r²SCAN run on amorphous multicomponent oxide with In, Ga and Zn cations in a mole ratio of 3:1:1, O atom (bonded to 1 In, 1 Ga and 1 Zn; 3.39 Å from the defect) at an O vacancy (charge +2; the missing O was bonded to 1 In and 3 Zn; nearest metals Zn at 2.2 Å, Zn at 2.6 Å, In at 2.7 Å, Zn at 2.7 Å and Zn at 3.3 Å) (remark: not checked against measurements; a learned potential made the glass; without the cell's charged background, about 0.2 eV higher per unit of positive charge; with the core hole its sign may differ) finished: initial-state contribution to the O 1s binding energy shift from the average over O atoms in the defect-free film = 0.49 eV, ΔE_B(O 1s, initial state) with respect to the same site in the defect-free cell = 0.26 eV
r²SCAN run on amorphous multicomponent oxide with In, Ga and Zn cations in a mole ratio of 3:1:2, O atom (of a hydroxyl; neighbours In at 2.17 Å (which has 6 O), In at 2.27 Å (5 O); H at 0.966 Å; 0.97 Å from the defect) at an O vacancy holding two H (charge +2; as one H on metal and a hydroxyl; the missing O was bonded to 2 In and 1 Ga; nearest metals Ga at 1.8 Å, In at 2.2 Å, In at 2.4 Å, Ga at 3.4 Å and Zn at 3.5 Å) (remark: not checked against measurements; a learned potential made the glass; without the cell's charged background, about 0.2 eV higher per unit of positive charge; with the core hole its sign may differ) finished: initial-state contribution to the O 1s binding energy shift from the average over O atoms in the defect-free film = 0.61 eV, ΔE_B(O 1s, initial state) with respect to the same site in the defect-free cell = 1.32 eV
r²SCAN run on amorphous Ga2O3 (a-Ga2O3), O atom (bonded to 3 Ga; 3.59 Å from the defect) at an O vacancy holding one H (charge +1; as H on metal; the missing O was bonded to 3 Ga; nearest metals Ga at 1.7 Å, Ga at 1.9 Å, Ga at 2.5 Å, Ga at 3.1 Å and Ga at 3.5 Å) (remark: not checked against measurements; a learned potential made the glass; without the cell's charged background, about 0.2 eV higher per unit of positive charge; with the core hole its sign may differ) finished: initial-state contribution to the O 1s binding energy shift from the average over O atoms in the defect-free film = 1.00 eV, ΔE_B(O 1s, initial state) with respect to the same site in the defect-free cell = 0.14 eV
r²SCAN run on amorphous multicomponent oxide with In, Ga and Zn cations in a mole ratio of 1:1:4, O atom (bonded to 1 In and 3 Zn; 2.95 Å from the defect) at an O vacancy (charge 0; the missing O was bonded to 4 Zn; nearest metals Zn at 1.7 Å, Zn at 1.9 Å, Zn at 1.9 Å, Zn at 3.0 Å and In at 3.4 Å) (remark: not checked against measurements; a learned potential made the glass; with the core hole its sign may differ) finished: initial-state contribution to the O 1s binding energy shift from the average over O atoms in the defect-free film = 0.14 eV, ΔE_B(O 1s, initial state) with respect to the same site in the defect-free cell = 0.02 eV
r²SCAN run on low-density a-InGaZnO4 model with ρ = 5.24 g·cm⁻³, O atom (bonded to 2 In, 1 Ga and 1 Zn; 2.83 Å from the defect) at an O vacancy (charge 0; the missing O was bonded to 1 In, 2 Ga and 1 Zn; nearest metals Zn at 1.7 Å, Ga at 1.8 Å, Ga at 1.9 Å, In at 2.5 Å and Zn at 3.7 Å) (remark: not checked against measurements; a learned potential made the glass; with the core hole its sign may differ) finished: initial-state contribution to the O 1s binding energy shift from the average over O atoms in the defect-free film = 0.16 eV, ΔE_B(O 1s, initial state) with respect to the same site in the defect-free cell = 0.19 eV
r²SCAN run on amorphous multicomponent oxide with In, Ga and Zn cations in a mole ratio of 2:1:2, O atom (neighbours Zn at 1.97 Å (which has 3 O), Zn at 2.00 Å (4 O), Zn at 2.00 Å (5 O), In at 2.29 Å (5 O); 2.99 Å from the defect) at an O vacancy holding one H (charge +1; as H on metal; the missing O was bonded to 1 In, 1 Ga and 1 Zn; nearest metals Ga at 1.8 Å, Zn at 1.9 Å, In at 2.2 Å, In at 3.5 Å and Ga at 3.5 Å) (remark: not checked against measurements; a learned potential made the glass; without the cell's charged background, about 0.2 eV higher per unit of positive charge; with the core hole its sign may differ) finished: initial-state contribution to the O 1s binding energy shift from the average over O atoms in the defect-free film = 0.08 eV, ΔE_B(O 1s, initial state) with respect to the same site in the defect-free cell = 0.49 eV
r²SCAN run on amorphous multicomponent oxide with In, Ga and Zn cations in a mole ratio of 2:2:1, O atom (bonded to 1 In, 1 Ga and 1 Zn; 2.65 Å from the defect) at interstitial H (charge -1; as H on metal; nearest metals In at 1.9 Å, In at 2.0 Å, In at 2.2 Å, Zn at 2.9 Å and Ga at 3.2 Å) (remark: not checked against measurements; a learned potential made the glass; usually not the lowest form at this charge; without the cell's charged background, about 0.2 eV higher per unit of positive charge; with the core hole its sign may differ) finished: initial-state contribution to the O 1s binding energy shift from the average over O atoms in the defect-free film = -0.68 eV, ΔE_B(O 1s, initial state) with respect to the same site in the defect-free cell = -0.29 eV
r²SCAN run on amorphous multicomponent oxide with In, Ga and Zn cations in a mole ratio of 1:3:2, O atom (bonded to 2 Ga; 3.53 Å from the defect) at interstitial H (charge -1; as H on metal; nearest metals Ga at 1.6 Å, Ga at 2.5 Å, Zn at 2.8 Å, Zn at 2.9 Å and Zn at 3.4 Å) (remark: not checked against measurements; a learned potential made the glass; usually not the lowest form at this charge; includes a lasting rearrangement of the glass; without the cell's charged background, about 0.2 eV higher per unit of positive charge; with the core hole its sign may differ) finished: initial-state contribution to the O 1s binding energy shift from the average over O atoms in the defect-free film = -0.86 eV, ΔE_B(O 1s, initial state) with respect to the same site in the defect-free cell = -0.07 eV
r²SCAN run on amorphous multicomponent oxide with In, Ga and Zn cations in a mole ratio of 2:1:1, O atom (bonded to 1 In, 1 Ga and 2 Zn; 2.94 Å from the defect) at an O vacancy holding one H (charge +1; as H on metal; the missing O was bonded to 3 In and 1 Zn; nearest metals Zn at 1.9 Å, In at 2.1 Å, In at 2.5 Å, In at 2.6 Å and Zn at 3.5 Å) (remark: not checked against measurements; a learned potential made the glass; without the cell's charged background, about 0.2 eV higher per unit of positive charge; with the core hole its sign may differ) finished: initial-state contribution to the O 1s binding energy shift from the average over O atoms in the defect-free film = -0.15 eV, ΔE_B(O 1s, initial state) with respect to the same site in the defect-free cell = 0.11 eV
r²SCAN run on a-InGaO (In:Ga = 1:1), O atom (bonded to 4 In; 3.24 Å from the defect) at an O vacancy holding one H (charge -1; as H on metal; the missing O was bonded to 3 In; nearest metals In at 1.6 Å, In at 2.1 Å, Ga at 3.1 Å, In at 3.5 Å and In at 3.6 Å) (remark: not checked against measurements; a learned potential made the glass; it may ionize in a larger cell; metals trap two of the electrons, and in HSE06 such forms are almost never as stable as charge +1; without the cell's charged background, about 0.2 eV higher per unit of positive charge; with the core hole its sign may differ) finished: initial-state contribution to the O 1s binding energy shift from the average over O atoms in the defect-free film = -0.24 eV, ΔE_B(O 1s, initial state) with respect to the same site in the defect-free cell = -0.30 eV
r²SCAN run on a-InGaO (In:Ga = 1:5), O atom (bonded to 2 In and 1 Ga; 3.45 Å from the defect) at interstitial H (charge -1; as H on metal; nearest metals Ga at 1.6 Å, In at 2.5 Å, Ga at 3.0 Å, Ga at 3.2 Å and Ga at 3.5 Å) (remark: not checked against measurements; a learned potential made the glass; usually not the lowest form at this charge; without the cell's charged background, about 0.2 eV higher per unit of positive charge; with the core hole its sign may differ) finished: initial-state contribution to the O 1s binding energy shift from the average over O atoms in the defect-free film = -0.59 eV, ΔE_B(O 1s, initial state) with respect to the same site in the defect-free cell = 0.05 eV
r²SCAN run on amorphous Ga-Zn oxide (Ga:Zn = 1:2), O atom (bonded to 1 Ga and 3 Zn; 3.49 Å from the defect) at interstitial H (charge -1; as a hydroxyl; nearest metals Zn at 2.3 Å, Zn at 2.4 Å, Ga at 2.6 Å, Ga at 2.6 Å and Ga at 2.9 Å) (remark: not checked against measurements; a learned potential made the glass; metals trap two of the electrons, and in HSE06 such forms are almost never as stable as charge +1; without the cell's charged background, about 0.2 eV higher per unit of positive charge; with the core hole its sign may differ) finished: initial-state contribution to the O 1s binding energy shift from the average over O atoms in the defect-free film = 0.30 eV, ΔE_B(O 1s, initial state) with respect to the same site in the defect-free cell = -0.08 eV
r²SCAN run on amorphous In-Zn oxide (In:Zn = 1:1), O atom (bonded to 2 In and 1 Zn; 3.79 Å from the defect) at an O vacancy (charge 0; the missing O was bonded to 3 In and 1 Zn; nearest metals Zn at 1.9 Å, In at 2.1 Å, In at 2.2 Å, In at 2.7 Å and Zn at 3.3 Å) (remark: not checked against measurements; a learned potential made the glass; the structure isn't a minimum in HSE06; it may ionize in a larger cell; with the core hole its sign may differ) finished: initial-state contribution to the O 1s binding energy shift from the average over O atoms in the defect-free film = -0.54 eV, ΔE_B(O 1s, initial state) with respect to the same site in the defect-free cell = -0.01 eV
r²SCAN run on amorphous multicomponent oxide with In, Ga and Zn cations in a mole ratio of 1:3:6, O atom (bonded to 1 Ga and 1 Zn; to 1 Ga and 2 Zn without the defect; 1.53 Å from the defect) at interstitial H (charge +1; as a hydroxyl; nearest metals Zn at 2.5 Å, Zn at 2.7 Å, In at 2.7 Å, Zn at 2.7 Å and Ga at 2.8 Å) (remark: not checked against measurements; a learned potential made the glass; includes a lasting rearrangement of the glass; without the cell's charged background, about 0.2 eV higher per unit of positive charge; with the core hole its sign may differ) finished: initial-state contribution to the O 1s binding energy shift from the average over O atoms in the defect-free film = -0.59 eV, ΔE_B(O 1s, initial state) with respect to the same site in the defect-free cell = -0.39 eV
r²SCAN run on amorphous In-Ga-Zn oxide (In:Ga:Zn = 4:1:1), O atom (bonded to 4 In; 3.58 Å from the defect) at an O vacancy holding one H (charge -1; as H on metal; the missing O was bonded to 2 In, 1 Ga and 1 Zn; nearest metals Zn at 1.8 Å, In at 1.8 Å, Zn at 2.5 Å, In at 2.7 Å and In at 3.5 Å) (remark: not checked against measurements; a learned potential made the glass; it may ionize in a larger cell; metals trap two of the electrons, and in HSE06 such forms are almost never as stable as charge +1; without the cell's charged background, about 0.2 eV higher per unit of positive charge; with the core hole its sign may differ) finished: initial-state contribution to the O 1s binding energy shift from the average over O atoms in the defect-free film = -0.20 eV, ΔE_B(O 1s, initial state) with respect to the same site in the defect-free cell = 0.11 eV
r²SCAN run on a-InGaO (In:Ga = 3:1), O atom (bonded to 2 In and 1 Ga; 3.25 Å from the defect) at an O vacancy (charge 0; the missing O was bonded to 3 In; nearest metals In at 1.8 Å, In at 2.2 Å, In at 2.3 Å, In at 2.8 Å and Ga at 3.8 Å) (remark: not checked against measurements; a learned potential made the glass; with the core hole its sign may differ) finished: initial-state contribution to the O 1s binding energy shift from the average over O atoms in the defect-free film = -0.15 eV, ΔE_B(O 1s, initial state) with respect to the same site in the defect-free cell = 0.20 eV
r²SCAN run on amorphous multicomponent oxide with In, Ga and Zn cations in a mole ratio of 5:1:3, O atom (bonded to 2 In, 1 Ga and 1 Zn; 3.98 Å from the defect) at interstitial H (charge -1; as a hydroxyl; nearest metals Zn at 2.3 Å, Zn at 2.6 Å, Zn at 2.6 Å, In at 2.7 Å and Ga at 3.0 Å) (remark: not checked against measurements; a learned potential made the glass; it may ionize in a larger cell; metals trap two of the electrons, and in HSE06 such forms are almost never as stable as charge +1; without the cell's charged background, about 0.2 eV higher per unit of positive charge; with the core hole its sign may differ) finished: initial-state contribution to the O 1s binding energy shift from the average over O atoms in the defect-free film = 0.81 eV, ΔE_B(O 1s, initial state) with respect to the same site in the defect-free cell = 0.35 eV
r²SCAN run on amorphous multicomponent oxide with In, Ga and Zn cations in a mole ratio of 1:1:2, O atom (bonded to 1 In, 1 Ga and 1 Zn; 2.63 Å from the defect) at interstitial H (charge -1; as H on metal; nearest metals Zn at 1.7 Å, Ga at 1.7 Å, Zn at 2.9 Å, Zn at 3.0 Å and In at 3.3 Å) (remark: not checked against measurements; a learned potential made the glass; usually not the lowest form at this charge; includes a lasting rearrangement of the glass; without the cell's charged background, about 0.2 eV higher per unit of positive charge; with the core hole its sign may differ) finished: initial-state contribution to the O 1s binding energy shift from the average over O atoms in the defect-free film = -0.75 eV, ΔE_B(O 1s, initial state) with respect to the same site in the defect-free cell = -0.49 eV
r²SCAN run on amorphous Ga-Zn oxide (Ga:Zn = 1:1), O atom (bonded to 1 Ga and 3 Zn; 2.82 Å from the defect) at an O vacancy holding one H (charge -1; as H on metal; the missing O was bonded to 2 Ga and 2 Zn; nearest metals Ga at 1.5 Å, Ga at 1.6 Å, Zn at 1.9 Å, Zn at 2.4 Å and Zn at 2.9 Å) (remark: not checked against measurements; a learned potential made the glass; metals trap two of the electrons, and in HSE06 such forms are almost never as stable as charge +1; without the cell's charged background, about 0.2 eV higher per unit of positive charge; with the core hole its sign may differ) finished: initial-state contribution to the O 1s binding energy shift from the average over O atoms in the defect-free film = 0.08 eV, ΔE_B(O 1s, initial state) with respect to the same site in the defect-free cell = -0.12 eV
r²SCAN run on amorphous In-Ga-Zn oxide (In:Ga:Zn = 1:4:1), O atom (bonded to 2 In and 1 Ga; 3.33 Å from the defect) at an O vacancy (charge +2; the missing O was bonded to 1 In and 2 Ga; nearest metals Ga at 2.6 Å, In at 2.7 Å, Ga at 3.1 Å, Ga at 3.3 Å and Zn at 3.4 Å) (remark: not checked against measurements; a learned potential made the glass; includes a lasting rearrangement of the glass; without the cell's charged background, about 0.2 eV higher per unit of positive charge; with the core hole its sign may differ) finished: initial-state contribution to the O 1s binding energy shift from the average over O atoms in the defect-free film = 0.27 eV, ΔE_B(O 1s, initial state) with respect to the same site in the defect-free cell = 0.19 eV
r²SCAN run on amorphous multicomponent oxide with In, Ga and Zn cations in a mole ratio of 10:1:1, O atom (bonded to 2 In and 1 Ga; 3.73 Å from the defect) at interstitial H (charge -1; as a hydroxyl; nearest metals In at 2.4 Å, In at 2.5 Å, In at 2.6 Å, In at 2.9 Å and In at 3.1 Å) (remark: not checked against measurements; a learned potential made the glass; it may ionize in a larger cell; metals trap two of the electrons, and in HSE06 such forms are almost never as stable as charge +1; without the cell's charged background, about 0.2 eV higher per unit of positive charge; with the core hole its sign may differ) finished: initial-state contribution to the O 1s binding energy shift from the average over O atoms in the defect-free film = 0.41 eV, ΔE_B(O 1s, initial state) with respect to the same site in the defect-free cell = 0.25 eV
r²SCAN run on a-InZnO (In:Zn = 1:5), O atom (neighbours Zn at 1.93 Å (which has 5 O), Zn at 1.94 Å (3 O), Zn at 2.03 Å (5 O), In at 2.17 Å (6 O); 3.0 Å from the defect) at an O vacancy holding one H (charge -1; as H on metal; the missing O was bonded to 4 Zn; nearest metals Zn at 1.8 Å, Zn at 1.9 Å, Zn at 2.4 Å, Zn at 2.6 Å and Zn at 3.2 Å) (remark: not checked against measurements; a learned potential made the glass; it may ionize in a larger cell; metals trap two of the electrons, and in HSE06 such forms are almost never as stable as charge +1; without the cell's charged background, about 0.2 eV higher per unit of positive charge; with the core hole its sign may differ) finished: initial-state contribution to the O 1s binding energy shift from the average over O atoms in the defect-free film = -0.51 eV, ΔE_B(O 1s, initial state) with respect to the same site in the defect-free cell = -0.53 eV
r²SCAN run on amorphous multicomponent oxide with In, Ga and Zn cations in a mole ratio of 3:2:1, O atom (bonded to 4 In; 2.64 Å from the defect) at an O vacancy holding two H (charge 0; as two H on metals; the missing O was bonded to 2 In and 1 Zn; nearest metals In at 2.0 Å, Zn at 2.3 Å, In at 2.4 Å, Ga at 2.8 Å and Ga at 3.4 Å) (remark: not checked against measurements; a learned potential made the glass; with the core hole its sign may differ) finished: initial-state contribution to the O 1s binding energy shift from the average over O atoms in the defect-free film = 0.34 eV, ΔE_B(O 1s, initial state) with respect to the same site in the defect-free cell = -0.18 eV
r²SCAN run on amorphous multicomponent oxide with In, Ga and Zn cations in a mole ratio of 5:1:6, O atom (bonded to 3 In and 1 Ga; 2.81 Å from the defect) at an O vacancy holding two H (charge 0; as two H on metals; the missing O was bonded to 1 In and 3 Zn; nearest metals Zn at 1.9 Å, Zn at 1.9 Å, In at 2.1 Å, Zn at 2.2 Å and In at 3.6 Å) (remark: not checked against measurements; a learned potential made the glass; with the core hole its sign may differ) finished: initial-state contribution to the O 1s binding energy shift from the average over O atoms in the defect-free film = 0.60 eV, ΔE_B(O 1s, initial state) with respect to the same site in the defect-free cell = -0.02 eV
r²SCAN run on amorphous Ga-Zn oxide (Ga:Zn = 5:1), O atom (bonded to 3 Ga; to 4 Ga without the defect; 3.97 Å from the defect) at interstitial H (charge +1; as a hydroxyl; nearest metals Ga at 2.3 Å, Ga at 2.4 Å, Zn at 2.4 Å, Ga at 2.7 Å and Ga at 2.8 Å) (remark: not checked against measurements; a learned potential made the glass; without the cell's charged background, about 0.2 eV higher per unit of positive charge; with the core hole its sign may differ) finished: initial-state contribution to the O 1s binding energy shift from the average over O atoms in the defect-free film = 0.30 eV, ΔE_B(O 1s, initial state) with respect to the same site in the defect-free cell = 0.03 eV
r²SCAN run on amorphous In-Ga-Zn oxide (In:Ga:Zn = 4:2:3), O atom (bonded to 2 In and 2 Zn; 3.18 Å from the defect) at interstitial H (charge +1; as a hydroxyl; nearest metals Zn at 2.3 Å, In at 2.6 Å, In at 2.6 Å, Zn at 2.6 Å and In at 3.0 Å) (remark: not checked against measurements; a learned potential made the glass; the structure isn't a minimum in HSE06; includes a lasting rearrangement of the glass; without the cell's charged background, about 0.2 eV higher per unit of positive charge; with the core hole its sign may differ) finished: initial-state contribution to the O 1s binding energy shift from the average over O atoms in the defect-free film = -0.73 eV, ΔE_B(O 1s, initial state) with respect to the same site in the defect-free cell = -0.17 eV
r²SCAN run on amorphous In2O3 (a-In2O3), O vacancy holding one H (charge +1) (remark: not checked against measurements; a learned potential made the glass; without the cell's charged background, about 0.2 eV higher per unit of positive charge; with the core hole its sign may differ; some sites include a lasting rearrangement of the glass) finished: initial-state O 1s core-level shift (CLS) in binding energy versus the same atoms in the pristine host, averaged first over O within a 4 Å radius of the defect and then over 12 defect sites = 0.08 eV, defect-induced change in the average initial-state 1s binding energy of the same oxygen atoms within 4 Å of the defect (minimum across 12 sites) = -0.09 eV, ΔBE(O 1s) (initial state, with defect minus without for the same atoms, mean over O at r ≤ 4 Å from the defect, max over 12 sites) = 0.19 eV